1. Cl dopant at the O site of amorphous Ga-Zn-O with cation ratio Ga:Zn = 1:1, mean over sites, Fermi level at the conduction band minimum, against ½Cl2 and ½O2: hybrid DFT (HSE06) (remark: a learned potential made the glass; not checked against measurements; some of its traps are shallow in r2SCAN, and may ionise in a larger cell) formation energy at charge -1 2.57 eV
2. rhombohedral BaTiO3, La-for-Ba substitution (La_Ba): hybrid DFT (HSE06) (remark: a further charge may be stable; this method missed its lab check) highest stable defect charge state 1 e, minimum stable charge state 0.00 e
3. single Ru adatom on 1L-MoSe2: HSE06//r2SCAN+rVV10 (remark: the same calculation in r2SCAN+rVV10 missed its lab check on barriers) ΔE_hop, easy direction 0.867 eV
4. a shorted capacitor of wurtzite Al0.67Sc0.33N (0001) between Pt(111) electrodes, 8 cation planes thick, ordered alloy with zigzag chains of the rarer cation, fcc Pt strained to fit the film, abrupt single-domain model, with W in place of the metal of the electrode's first plane at its top interface, polarized toward the top interface: LDA on r2SCAN+rVV10 geometries (remark: not checked against measurements; an electrode reconstructed) modification-induced shift of the top electron barrier height relative to the unmodified interface -0.62 eV
5. h-BN in P63/mmc, C on B's site next to N on B's site, at the measured lattice, charge 0, C1 symmetry, local vibrational mode: the only one, mainly a stretch of N-C: DFT (r2SCAN) (remark: may lie within the host's longitudinal optical band) Δω_harm (¹²C→¹³C at defect C) -28.8 cm⁻¹, harmonic ¹⁴N → ¹⁵N isotope shift for an N atom 1.28 Å from the defect C atom -17.1 cm⁻¹
6. diffusion of the interstitial O along the coincidence interface of Si-terminated CoSi2(111) with β-Si3N4(0001), matched at 4:1 surface cells, rotated by 0°, Si3N4 strained by -1.2% and -1.2%: RPBE (remark: the same calculation in r2SCAN missed its lab check; an idealized interface; depends on the coverage, as the cell is narrow) migration energy along [-101] 2.58 eV, migration energy along [1-21] 2.58 eV, excess migration barrier over bulk for the easiest direction 1.70 eV, migration barrier in the easiest direction minus the bulk's, plus the segregation energy -0.47 eV
7. amorphous ZrO2 film on amorphous Al2O3, Zr atom (bonded to 6 O at 2.00 to 2.64 Å and 1 Al at 2.89 Å; 1.8 Å from the defect's centre; 0.3 Å into the amorphous ZrO2 from the interface) at an O vacancy (charge 0; 0.5 Å into the amorphous Al2O3 from the interface) in a stack: r2SCAN ΔSCF on HSE06 geometries (remark: atoms' shifts narrowly missed their lab check; one small model of the interface) Zr 3d CLS vs. mean BE inside defect-free a-ZrO2 -0.38 eV
8. gas-phase abstraction Rh(EtCp)(chd) + OH → Rh(cyclo[C(CH2CH2)CHCHCHCH])(chd) + H2O, chd: 1,3-cyclohexadiene: transition-state theory with Eckart tunneling on PBE0-D3(BJ)//ωB97X-D3(BJ) (remark: not checked against measurements; overstated, as the saddle lies below the reactants) log₁₀ of the second-order rate constant (cm³ molecule⁻¹ s⁻¹) in the infinite-pressure limit at 100 °C -10.9, log₁₀ of the second-order rate constant (cm³ molecule⁻¹ s⁻¹) in the infinite-pressure limit at 200 °C -11.4, log₁₀ of the second-order rate constant (cm³ molecule⁻¹ s⁻¹) in the infinite-pressure limit at 300 °C -11.7, log₁₀ of the second-order rate constant (cm³ molecule⁻¹ s⁻¹) in the infinite-pressure limit at 400 °C -11.9
9. diamond cubic Si, Li-Pt pair (Li_i–Pt_Si), in its lowest form at each charge: DFT (r2SCAN) (remark: the spin is unsure) V_rel (q = 0) 4.5 Å3, lowest (most negative or least positive) strain derivative of the formation energy among defect orientations, (001) biaxial tension, q = 0 -139 meV/%, max. slope of formation energy vs. (001) biaxial tensile strain across orientational variants of the defect, charge 0 17 meV/%, strain derivative of the defect formation energy for uniaxial stress along [110] (tensile strain positive), charge state 0, minimum over defect orientations -104 meV/%, rate of change of the formation energy with uniaxial-stress tensile strain along [110], q = 0, highest value over orientations 21 meV/%
10. the gas-phase protolysis Pt(CH3O)Cl(CO)2 + CH3OH → Pt(CH3O)2(CO)2 + HCl: PBE0-D3(BJ)//ωB97X-D3(BJ) (remark: the same calculation in ωB97M-V missed its lab check on activation energies; a lower saddle may exist) H(TS) − ΣH(isolated starting reactants) at 298 K for step 1 of 2 on the singlet path 51.7 kJ mol⁻¹
11. Ir(111), with a quarter layer of O in fcc hollows (2×2), surface Ir atom (bonded to 9 Ir, and to C of the adsorbate; 1.1 Å below the adsorbate-free surface's top heavy atom) beside intact adsorbed (1,3-cyclohexadiene)(methylcyclopentadienyl)iridium, coverage 0.98 per nm²: RPBE ΔSCF on r2SCAN+rVV10 geometries (remark: its lab check passed, but had no case like this; partly dissociated, with a bond stretched by over 18%; a bond of the surface opens) Ir 4f7/2 core-level shift with respect to the substrate line -0.40 eV
12. hydroxylated monoclinic HfO2(-111), with 2.3 terminal OH and 2.3 bridging OH per nm², band of the antisymmetric deformation of CH3 bonded to S (2 modes per cell) at the reacting site after the step OH* + MeSO3H → O3SMe* + H2O, 1.3 nm² cell: r2SCAN+rVV10 (remark: such values missed their lab check in r2SCAN+rVV10; the product may have lower forms) lowest harmonic frequency in the band 1442 cm⁻¹, harmonic vibrational frequency of the band's highest mode 1448 cm⁻¹
13. bare (111)-oriented rhodium surface, Si atom (in Cl3Si; bonded to 3 Cl, and to 2 Rh of the surface) of the adsorbed product of the step SiCl4 → SiCl3* + Cl*, coverage 1.01 per nm²: RPBE ΔSCF on r2SCAN+rVV10 geometries (remark: not checked against measurements; the product may have lower forms) Si 2p3/2 BE shift from Si with 4 bonded Cl neighbors in SiCl4 vapor (WF of the adsorbate-free surface added) -3.57 eV
14. In-Ga-Zn oxide (amorphous, 4:1:1 metal atomic ratio), In atom (bonded to 6 O; 3.79 Å from the defect) at an O vacancy holding one H (charge -1; as H on metal; the missing O was bonded to 4 In; nearest metals In at 1.9 Å, In at 1.9 Å, In at 2.2 Å, In at 2.7 Å and In at 3.9 Å): DFT (r2SCAN) (remark: such values missed their lab check, which had only other elements; a learned potential made the glass; it may ionize in a larger cell; metals trap two of the electrons, and in HSE06 such forms are almost never as stable as charge +1) C_Q (e²qQ/h) of ¹¹⁵In 203 MHz, quadrupolar asymmetry 0.56
15. a single Ti adatom on Au(111) under 3% of biaxial tension: r2SCAN+rVV10 (remark: not checked against measurements; the adatom is metastable, as it's lower once it enters or rearranges the surface; functionals disagree on its spin) ΔE_hop, easy direction 0.124 eV, activation barrier for atomic exchange between the adatom and the surface layer 0.085 eV
16. regular Si-Ge bond near the interface of SiO2 on Ge(001), 0.2 Å into the amorphous SiO2 from interface 2, total charge 0, reaction: Si-Ge + HF → Si-F + H-Ge: hybrid DFT (HSE06) (remark: one path at one site in one model; an end point may not be fully relaxed; more than one step, with one saddle converged; not checked against measurements) apparent reaction barrier measured from the isolated neutral site and gaseous HF 1.45 eV